r²SCAN predicts that the (100) face of tetragonal Al$_2$NP (P-4m2) (8.9 Å thick) has an electron affinity of 3.95 eV. r2SCAN+rVV10 predicts that monoclinic MoSe$_4$Sn (P2$_1$/m) (remark: doubtful: it includes the strain energy of another functional's geometry) has a formation energy of -0.42 eV/atom. r²SCAN predicts that monoclinic GeSi$_3$Sn$_2$ (Cm) has a formation energy of 0.09 eV/atom. PBE predicts that ZnCdSn2O6 (R3) has a shear modulus (Hill average) of 37.52 GPa, a Young's modulus (Hill average) of 102.6 GPa, a highest zone-centre vibration of the computed cell of 579.6 cm⁻¹, an energy of mixing from CdSnO3 and ZnSnO3 in the R-3 structure of 9.282 meV/atom, a Poisson's ratio (Hill average) of 0.367 and a longitudinal speed of sound in a polycrystal of 5.176 km/s. SCAN gives In5GaAl2P6Sb2 (Fmm2) (remark: doubtful: it includes the strain energy of another functional's geometry) a formation energy of -0.34 eV/atom. LDA gives Co3Pd4 (C2/m) a formation energy of 0.08 eV/atom. SCAN predicts that a Cu atom occupying a Ru lattice site in tetragonal LaP$_2$Ru$_2$ (I4/mmm) (1 in every 10 substituted) has a density of states within about 0.4 eV of the Fermi level of 0.508 states/eV per atom. PBE predicts that a P atom occupying a Si lattice site (site 3 of 11) in trigonal GeSi$_{11}$ (P3m1) (1 in every 44 substituted) (remark: doubtful) has a net spin moment of the cell of 0.010 μB and a largest spin moment on one atom of 0.000 μB.